{"compound": "gas-phase dissociation Hacnac → acnac + H", "system": "parent molecule: 4-methylamino-3-penten-2-one, acnac: the neutral radical of the 4-methylamino-3-penten-2-onato ligand", "method": "r2SCAN-D4//ωB97X-D3(BJ)", "remark": "not checked against measurements", "bond dissociation energy (BDE) at 0 K [eV]": 3.96}
{"compound": "gas-phase dissociation GaMe3(SMe2) → GaMe2(SMe2) + CH3", "method": "PBE0-D3(BJ)//ωB97X-D3(BJ)", "remark": "not checked against measurements", "bond dissociation energy (BDE) at 0 K [eV]": 3.15}
{"compound": "the gas-phase dissociation SiF3(hfac) → SiF3 + hfac", "system": "hfac: hexafluoroacetylacetonato", "method": "r2SCAN-D4//ωB97X-D3(BJ)", "remark": "not checked against measurements", "bond dissociation energy (BDE) at 0 K [eV]": 4.42}
{"compound": "gas-phase dissociation AlMe(nPr) → Al(nPr) + CH3", "method": "B2GP-PLYP-D3(BJ)//ωB97X-D3(BJ)", "remark": "not checked against measurements", "bond dissociation energy (BDE) at 0 K [eV]": 1.88}
{"compound": "reaction InF(OH)2(g) → In(OH)2(g) + F(g)", "method": "ωB97M-V//ωB97X-D3(BJ)", "remark": "not checked against measurements", "bond dissociation energy (BDE) at 0 K [eV]": 4.60}
{"compound": "reaction IrOBr(g) → IrO(g) + Br(g)", "method": "r2SCAN-D4//ωB97X-D3(BJ)", "remark": "not checked against measurements; a ground state's spin is unsure", "bond dissociation energy (BDE) at 0 K [eV]": 3.77}
{"compound": "the gas-phase dissociation Te(NH2)(NEtMe) → Te(NH2) + NEtMe", "method": "PBE0-D3(BJ)//ωB97X-D3(BJ)", "remark": "not checked against measurements", "bond dissociation energy (BDE) at 0 K [eV]": 1.74}
{"compound": "the gas-phase dissociation (SiCl3)2O → SiCl3OSiCl2 + Cl", "system": "parent molecule: hexachlorodisiloxane", "method": "B2GP-PLYP-D3(BJ)//ωB97X-D3(BJ)", "remark": "not checked against measurements", "bond dissociation energy (BDE) at 0 K [eV]": 4.73}
{"compound": "the gas-phase dissociation Rh(PF3)4 → Rh(PF3)3 + PF3", "method": "r2SCAN-D4//ωB97X-D3(BJ)", "remark": "not checked against measurements", "bond dissociation energy (BDE) at 0 K [eV]": 1.46}
{"compound": "reaction TaCl4(OSiH3)(g) → TaCl3(OSiH3)(g) + Cl(g)", "method": "ωB97M-V//ωB97X-D3(BJ)", "remark": "not checked against measurements", "bond dissociation energy (BDE) at 0 K [eV]": 3.78}
{"compound": "gas-phase dissociation CH3CF=CH2 → CH2=CF + CH3", "system": "parent molecule: 2-fluoropropene", "method": "r2SCAN-D4//ωB97X-D3(BJ)", "remark": "not checked against measurements", "bond dissociation energy (BDE) at 0 K [eV]": 4.18}
{"compound": "reaction SO(OH)2(g) → S(OH)2(g) + O(g)", "system": "parent molecule: sulfurous acid", "method": "ωB97M-V//ωB97X-D3(BJ)", "remark": "not checked against measurements", "bond dissociation energy (BDE) at 0 K [eV]": 4.92}
{"compound": "the gas-phase dissociation AuMe3(PMe3) → AuMe3 + PMe3", "method": "r2SCAN-D4//ωB97X-D3(BJ)", "remark": "not checked against measurements", "bond dissociation energy (BDE) at 0 K [eV]": 1.88}
{"compound": "gas-phase dissociation Si(OH)2(OMe) → Si(OH)2 + OCH3", "method": "PBE0-D3(BJ)//ωB97X-D3(BJ)", "remark": "not checked against measurements", "bond dissociation energy (BDE) at 0 K [eV]": 2.81}
{"compound": "reaction CHClBrI(g) → CClBrI(g) + H(g)", "method": "B2GP-PLYP-D3(BJ)//ωB97X-D3(BJ)", "remark": "not checked against measurements", "bond dissociation energy (BDE) at 0 K [eV]": 3.84}
{"compound": "reaction PI3(g) → PI2(g) + I(g)", "method": "r2SCAN-D4//ωB97X-D3(BJ)", "remark": "not checked against measurements", "bond dissociation energy (BDE) at 0 K [eV]": 1.80}
{"compound": "reaction GeClBr2(g) → GeBr2(g) + Cl(g)", "method": "B2GP-PLYP-D3(BJ)//ωB97X-D3(BJ)", "remark": "not checked against measurements", "bond dissociation energy (BDE) at 0 K [eV]": 2.01}
{"compound": "reaction GeOBr(g) → GeBr(g) + O(g)", "method": "ωB97M-V//ωB97X-D3(BJ)", "remark": "not checked against measurements", "bond dissociation energy (BDE) at 0 K [eV]": 3.97}
{"compound": "gas-phase dissociation GaH2(OEt) → GaH2 + OEt", "method": "r2SCAN-D4//ωB97X-D3(BJ)", "remark": "not checked against measurements; a structure keeps a stray imaginary mode", "bond dissociation energy (BDE) at 0 K [eV]": 3.78}
{"compound": "the gas-phase dissociation GaMe2(NMe3) → GaMe(NMe3) + CH3", "method": "B2GP-PLYP-D3(BJ)//ωB97X-D3(BJ)", "remark": "not checked against measurements", "bond dissociation energy (BDE) at 0 K [eV]": 1.66}
{"compound": "the gas-phase dissociation HfBr → Hf + Br", "method": "PBE0-D3(BJ)//ωB97X-D3(BJ)", "remark": "not checked against measurements; includes a large, rough spin-orbit shift; an atom's spin-orbit lowering may be too small", "bond dissociation energy (BDE) at 0 K [eV]": 4.34}
{"compound": "the gas-phase dissociation HfH3(SH) → HfH3 + SH", "method": "ωB97M-V//ωB97X-D3(BJ)", "remark": "not checked against measurements", "bond dissociation energy (BDE) at 0 K [eV]": 4.33}
{"compound": "gas-phase dissociation nPrCOOH → nPr + HOCO", "system": "parent molecule: butyric acid", "method": "r2SCAN-D4//ωB97X-D3(BJ)", "remark": "not checked against measurements", "bond dissociation energy (BDE) at 0 K [eV]": 3.71}
{"compound": "reaction MoSCl(g) → MoCl(g) + S(g)", "method": "r2SCAN-D4//ωB97X-D3(BJ)", "remark": "not checked against measurements", "bond dissociation energy (BDE) at 0 K [eV]": 4.52}
{"compound": "gas-phase diatomic SbI dissociating to Sb + I", "method": "ωB97M-V//ωB97X-D3(BJ)", "remark": "not checked against measurements", "bond dissociation energy (BDE) at 0 K [eV]": 2.01}
{"compound": "gas-phase dissociation Ni(CO)3(CNMe) → Ni(CO)2(CNMe) + CO", "system": "CNMe: methyl isocyanide", "method": "B2GP-PLYP-D3(BJ)//ωB97X-D3(BJ)", "remark": "not checked against measurements", "bond dissociation energy (BDE) at 0 K [eV]": 1.66}
{"compound": "reaction OsI2(g) → OsI(g) + I(g)", "method": "r2SCAN-D4//ωB97X-D3(BJ)", "remark": "not checked against measurements; includes a large, rough spin-orbit shift; an electronic state is unsure", "bond dissociation energy (BDE) at 0 K [eV]": 3.00}
{"compound": "reaction WOCl3(g) → WOCl2(g) + Cl(g)", "method": "r2SCAN-D4//ωB97X-D3(BJ)", "remark": "not checked against measurements; a ground state's spin is unsure", "bond dissociation energy (BDE) at 0 K [eV]": 3.92}
{"compound": "gas-phase dissociation EtCHO → CH2CHO + CH3", "system": "parent molecule: propanal", "method": "CCSD(T)//ωB97X-D3(BJ)", "remark": "not checked against measurements", "bond dissociation energy (BDE) at 0 K [eV]": 3.54}
{"compound": "gas-phase dissociation InMe(NMe3) → InMe + NMe3", "method": "ωB97M-V//ωB97X-D3(BJ)", "remark": "not checked against measurements", "bond dissociation energy (BDE) at 0 K [eV]": 0.47}
{"compound": "the gas-phase dissociation SnCl4(NH3) → SnCl4 + NH3", "method": "B2GP-PLYP-D3(BJ)//ωB97X-D3(BJ)", "remark": "not checked against measurements", "bond dissociation energy (BDE) at 0 K [eV]": 0.61}
{"compound": "reaction SiHBrI(g) → SiBrI(g) + H(g)", "method": "CCSD(T)//ωB97X-D3(BJ)", "remark": "not checked against measurements", "bond dissociation energy (BDE) at 0 K [eV]": 2.06}